DFT results

Compound; Case; Functional; Remark; Defect transition energy (+1/0) measured upward from the top of the β-Ga2O3 valence band [eV]; Transition level below conduction band of β-Ga2O3 (+1/0) [eV]; Fermi level above the amorphous SiO2 VBM at which charge states +1 and 0 have equal formation energy [eV]; Trap depth below the conduction band of amorphous SiO2, +1/0 transition [eV]
O vacancy near the amorphous SiO2/β-Ga2O3(-201) interface; 6.1 Å into the β-Ga2O3 from interface 2, at a site bonded to 4 Ga; hybrid DFT (HSE06); "one site in one model; a metastable level; this method missed its lab check"; 2.59; 1.60; 3.00; 4.47